Computed values

Within r²SCAN+rVV10, the reaction O-[C3H9Si]* + Zr(NMe2)4 → O-Zr(NMe2)3* + [C3H9Si]NMe2 (Zr(NMe2)4 = tetrakis(dimethylamido)zirconium) at a full inhibitor layer of (dimethylamino)trimethylsilane (bound by SiMe3(NMe2) + H* → SiC3H9* + C2H7N; 2.8 per nm²), less one molecule per cell, on OH-terminated amorphous SiO<sub>2</sub> (4.1 OH nm⁻²) (1.45 nm² supercell) (remark: not checked against measurements; one patch of a glass that a learned potential made; the slab has a lower form) is found to have an apparent activation energy relative to the separated reactants of 1.39 eV, an E<sub>TS</sub> − E<sub>IS</sub>, with the adsorbed state as initial state (IS) of 2.16 eV, a reaction energy from the separated reactants to the adsorbed products of 0.04 eV and an energy of the separated products relative to the separated reactants of -0.56 eV.
Within r²SCAN+rVV10, the reaction N-H* + Ru(EtCp)2 → N-Ru(EtCp)* + EtCpH (Ru(EtCp)2 = bis(ethylcyclopentadienyl)ruthenium) at a full inhibitor layer of methanesulfonic acid (bound by MeSO3H + NH2* → CH3SO3* + NH3; 3.4 per nm²) on amorphous Si3N4 with 4.3 NH2 and 4.3 NH per nm² (1.16 nm² cell) (remark: not checked against measurements; a higher saddle may lie on the way; its edge-sharing tetrahedra may be unusually reactive; one patch of a glass that a learned potential made; the slab has a lower form) is found to have an apparent activation energy relative to the separated reactants of 3.61 eV, an E<sub>TS</sub> − E<sub>IS</sub>, with the adsorbed state as initial state (IS) of 4.38 eV and a change in transition-state energy on inhibition, inhibited minus uninhibited, most favourable site on each surface of 2.00 eV.
Within r²SCAN+rVV10, the reaction Ru(C6H6)(chd) → Ru(chd)* + C6H6* (Ru(C6H6)(chd) = (benzene)(1,3-cyclohexadiene)ruthenium) at a full inhibitor layer of bis(dimethylamino)dimethylsilane (bound by SiMe2(NMe2)2 → SiC6H17N2* + ½ H2; 1.9 per nm²) on clean Ru(0001) surface (1.57 nm² supercell) (remark: not checked against measurements; a higher saddle may lie on the way; an unconfirmed saddle; the inhibitors move aside, over an unknown barrier) is found to have an apparent activation energy relative to the separated reactants of 0.29 eV, an E<sub>TS</sub> − E<sub>IS</sub>, with the adsorbed state as initial state (IS) of 1.07 eV and a change in transition-state energy on inhibition, inhibited minus uninhibited, most favourable site on each surface of 3.39 eV.
Within r²SCAN+rVV10, the reaction [C2H3O2]* + Hf(OiPr)4 → OiPr* + [C2H3O2]Hf(OiPr)3* (Hf(OiPr)4 = tetraisopropoxohafnium) at a full inhibitor layer of acetic acid (bound by AcOH → C2H3O2* + ½ H2; 7.4 per nm²), less one molecule per cell, on clean W(110) surface (1.48 nm² supercell) (remark: not checked against measurements; from a constrained structure, not a true saddle) is found to have an apparent activation energy relative to the separated reactants of 3.54 eV and an E<sub>TS</sub> − E<sub>IS</sub>, with the adsorbed state as initial state (IS) of 4.30 eV.
Within rev-vdW-DF2//r²SCAN+rVV10, the reaction O-[C4H12NSi]* + Ru(EtCp)2 → O-Ru(EtCp)* + [C4H12NSi]EtCp (Ru(EtCp)2 = bis(ethylcyclopentadienyl)ruthenium) at a full inhibitor layer of bis(dimethylamino)dimethylsilane (bound by SiMe2(NMe2)2 + H* → SiC4H12N* + C2H7N; 1.8 per nm²) on OH-terminated amorphous Al<sub>2</sub>O<sub>3</sub> (7.2 OH nm⁻²) (1.11 nm² supercell) (remark: not checked against measurements; from a constrained structure, not a true saddle; one patch of a glass that a learned potential made; the slab has a lower form) is found to have an apparent activation energy relative to the separated reactants of 5.36 eV and an E<sub>TS</sub> − E<sub>IS</sub>, with the adsorbed state as initial state (IS) of 6.02 eV.
Within r²SCAN+rVV10, the reaction [C5H7O2]* + Ru(C6H6)(chd) → [C5H7O2]Ru(C6H6)* + chd (Ru(C6H6)(chd) = (benzene)(1,3-cyclohexadiene)ruthenium) at a full inhibitor layer of acetylacetone (enol) (bound by Hacac → C5H7O2* + ½ H2; 3.4 per nm²), less one molecule per cell, on clean TiN(100) surface (1.78 nm² supercell) (remark: not checked against measurements; a higher saddle may lie on the way; from a constrained structure, not a true saddle) is found to have an apparent activation energy relative to the separated reactants of 2.50 eV.